Q: What does r2SCAN meta-GGA give for Si4B4O7N4H2 [Pm]?
A: The incompressibility is 39 GPa.

Q: What does r2SCAN meta-GGA give for Ac2Co intermetallic [Pnma]?
A: The net magnetic moment μ is 0.00 μB/atom.

Task: estimate the r2SCAN meta-GGA result for the (111) surface of La2Tm3Ru2 [P-1].
Answer: specific surface energy 0.91 J/m2

Task: estimate the r2SCAN+rVV10 result for Br3PSr3 [I4132].
Answer: formation energy -2.09 eV atom⁻¹

Task: estimate the r2SCAN+rVV10 result for Na6Ca(SO4)4 [P21/c].
Answer: mass density 2.75 g/cm³, E_hull (compound itself excluded from the hull) 9 meV atom⁻¹ and E_coh 4.56 eV atom⁻¹

Task: estimate the r2SCAN meta-GGA result for Li2WO4 [I-4].
Answer: stabilization energy due to electron self-trapping 1.02 eV, self-trapped electron level depth 2.33 eV and energy level below the CBM of an electron self-trapped on W 2.33 eV

Task: estimate the r2SCAN+rVV10 result for the (010) face of rubidium tantalum tungsten nitride (Rb4Ta5W10N20) [Pmm2].
Answer: specific surface energy 2.52 J/m2

Q: What does B3LYP give for As12BeCd7P4Si7Sn [P1]?
A: The volume per atom is 24.1 A^3/atom.

Task: estimate the vdW-DF3-opt2 result for aluminium sulphide [R3m].
Answer: mass density 2.57 g/cm³ and E_hull (compound itself excluded from the hull) 25 meV atom⁻¹
When Al2S3 (wurtzite) is measured, the density is 2550 kg/m³.

Task: estimate the r2SCAN meta-GGA result for niobium copper silicide (NbCu4Si2) [P42/mnm].
Answer: mass density 7.47 g/cm³, E_hull (compound itself excluded from the hull) 53 meV atom⁻¹, E_coh 4.70 eV atom⁻¹ and total density of states (TDOS) at EF 0.30 per eV per atom

Q: What does a learned potential, on slabs that it relaxed and DFT didn't give for ordered Pt2Hg0.5Cd0.5B [I-42m] (face: (0 0 1))?
A: The area-weighted surface energy of the Wulff shape (MLIP-relaxed slabs, no DFT relaxation) is 1.25 J/m2, the surface area share of the dominant form in the equilibrium morphology (slabs relaxed by ML potential, not DFT) is 69 %, the flatness of the Wulff polyhedron based on surface slabs relaxed only with a machine-learned force field is 1.69, the equilibrium crystal shape (ECS) elongation from MLFF-relaxed slabs without DFT relaxation is 1, the Wulff shape sphericity (MLIP-relaxed slabs, no DFT relaxation) is 0.87 and the A({001})/A_total in the Wulff construction (slabs relaxed by MLIP only, not DFT) is 19 %.

Task: estimate the r2SCAN meta-GGA result for lutetium manganese silicide (LuMnSi2) [C2/m].
Answer: largest site-resolved magnetic moment 2.38 μ_B, saturation magnetisation μ_0M_s 0.00 T, magnitude of the spin polarisation P at the Fermi energy 0.00 % and energy gain of the FM state over the most stable alternative spin configuration -58 meV per magnetic atom